Calculated properties

According to PET-OMAD-S (machine-learned potential), NbHfN2 in P-6m2 has a lowest optical phonon at the zone centre (negative if imaginary) of 137.2 cm⁻¹.
At the PBEsol level, ordered Ga0.4Al0.6P in C2 shows a density of 3.064 g/cm³, a mean distance to the nearest neighbour of 2.362 Å, a lattice constant a of 12.21 Å, a lattice constant b of 5.459 Å, a lattice constant c of 8.630 Å and a β of the conventional cell of 135.0 °.
According to MACE-MPA-0 (machine-learned potential), AgH2AlCO5 in Imma has a shear modulus (Hill average) of 17.84 GPa, a Young's modulus (Hill average) of 48.36 GPa, a Poisson's ratio (Hill average) of 0.355, a longitudinal speed of sound in a polycrystal of 4.721 km/s, a transverse speed of sound in a polycrystal of 2.236 km/s and an elastic Debye temperature of 340.4 K.
At the r2SCAN+D4 level, trigonal Se in P3221 (+1.6% biaxial strain in the (10-10) plane) shows an energy relative to the unstrained cell of 1.968 meV/atom and a mean in-plane stress, positive in tension of 0.754 GPa.
At the LDA level, Pb3Y2Cd3 in P-6m2 (remark: doubtful: it includes the strain energy of another functional's geometry) shows a formation energy of -0.11 eV/atom.
At the LDA level, a sheet of ZrSnTe4 (+0.8% uniaxial strain along a shortest lattice vector) shows a work function of 5.41 eV.
According to MACE-MPA-0 (machine-learned potential), MgGeZn2O4 in Pm (remark: without LO-TO splitting) has a highest zone-center phonon frequency of 558 cm-1.
According to PBEsol, ZrNbCN in P4/mmm (external pressure of 12 GPa) has a change in volume of -3.748 %.
According to r²SCAN, ordered In0.5Ga0.5P0.5Sb0.5 in R3m ((0001)-plane biaxial strain: -0.75%) has a calculated band gap of 0.44 eV.
According to HSE06, an ultrathin sheet of WS2 (in-plane strain: -1%, biaxial) has a calculated band gap of 2.42 eV.
At the PBEsol level, NaCl-type VH shows a density of states within about 0.2 eV of the Fermi level of 0.772 states/eV per atom and a mean Fermi velocity of 3.112 10⁵ m/s.
According to PBE+D3(BJ), ordered InSe0.5S0.5 in P6_3mc (external pressure of 1 GPa) (remark: without LO-TO splitting) has a highest zone-center phonon frequency of 276 cm-1.
At the PET-MAD-S 1.6+D3(BJ) (machine-learned potential) level, ordered PbZr0.5Ti0.5O3 in I4mm (uniaxial [001] strain of +1.6%) shows a volume of 13.5 Å³/atom.
At the HSE06 level, GeBi2Sb2Te7 in P3m1 (remark: doubtful: the step to a band edge, which was taken from another method's bands, may not hold here) shows a calculated smallest direct gap of 0.496 eV.
At the PBE level, HfZr3O8 in Cmmm (remark: doubtful) shows a mean electron effective mass of 0.83 m_e.
At the r²SCAN level, Ti2ZrBa3O9 in Pmm2 (+3.6% (001) biaxial strain, out-of-plane dimension fixed) shows an energy relative to the unstrained cell of 38.26 meV/atom and a mean in-plane stress, positive in tension of 11.74 GPa.